(11-20)-oriented CdMnTe2 surface (space group P3m1), 9.0 Å slab | MACE-MPA-0 (machine-learned potential) (remark: not the ground state) | E_surf 0.24 J/m2
(0001)-oriented Pt2Ga3 surface (space group P-3m1), 15.7 Å slab | PET-MAD-S 1.6 (machine-learned potential) | E_surf 1.25 J/m2